{"formula": "β-Si3N4(0001) with NH2 at 6.0 × 10¹⁴ cm⁻² and NH at 6.0 × 10¹⁴ cm⁻²", "case": "reaction N-SiH2(NMe2)* + NH3 → N-SiH2(NH2)* + HNMe2 (co-reactant's ligand exchange; following N-H* + SiH2(NMe2)2 → N-SiH2(NMe2)* + HNMe2; the grafted Si is bonded to one NH of the surface), A_cell = 1.50 nm²", "xc": "rev-vdW-DF2//r2SCAN+rVV10", "remark": "not checked against measurements", "adsorption energy before reaction (negative if bound) [eV]": -0.27, "reaction energy (from the separated reactants to the separated products) [eV]": 0.13, "reaction energy (from the separated reactants to the adsorbed products, before desorption) [eV]": -0.08, "desorption energy of the gaseous product [eV]": 0.21}
{"formula": "α-cristobalite SiO2(101) with 4.9 Q3 silanols (single Si-OH) per nm²", "case": "reaction O-Zr(NMe2)3* + O3 → O-Zr(NMe2)2(NMeCH2-OOOH)* (oxidant's insertion; following O-H* + Zr(NMe2)4 → O-Zr(NMe2)3* + HNMe2; the grafted Zr is bonded to one O and one OH of the surface), in-plane supercell area 1.63 nm²", "xc": "RPBE//r2SCAN+rVV10", "remark": "not checked against measurements; an electron probably moves on adsorption; its electronic state is in doubt; the starting surface has a lower form; the surface has already gained unpaired spins", "adsorption energy before reaction (negative if bound) [eV]": -0.88}